First-principles data

Compound; Space group; Functional; Remark; Formation energy [eV per atom]
ScInN2; No. 160; r²SCAN; -; -0.99
Cs2BiPb3; No. 166; GGA-PBE; doubtful: it includes the strain energy of another functional's geometry; -0.20